formula & space group & functional & shear modulus (Hill average) [GPa] & Young's modulus (Hill average) [GPa] & elastic constant C11 [GPa] & elastic constant C12 [GPa] & elastic constant C13 [GPa] & elastic constant C33 [GPa] \\
\hline
rhombohedral In$_4$Ca$_2$SrO$_9$ & R32, No. 155 & SevenNet-0+D3(BJ) (machine-learned potential) & 37.77 & 103.1 & 203.2 & 106.0 & 74.14 & 225.2 \\